First-principles data

Task: estimate the RPBE on rescaled rev-vdW-DF2 geometries result for Sc in place of one Ni atom 1.4 Å below the Al-terminated NiAl(100) surface (remark: the same calculation in rev-vdW-DF2 missed its lab check on pure metals; metastable, as a structure with a displaced host atom lies lower).
Answer: segregation energy E<sub>seg</sub> with respect to the same type of site at a depth of 4.3 Å (negative if this site is favoured) -0.77 eV

Q: What does r²SCAN (VASP) give for (0001) intrinsic stacking fault of type I2 with an Li interstitial in hexagonal CdSe in P6<sub>3</sub>mc (charge +1) (remark: not checked against measurements; uncertain by about 0.01 eV from the potential step across the fault)?
A: The minimum segregation energy over sites in the planar fault, for the side of the polar fault on which the defect has the lower energy, negative if bound to the fault is -0.163 eV.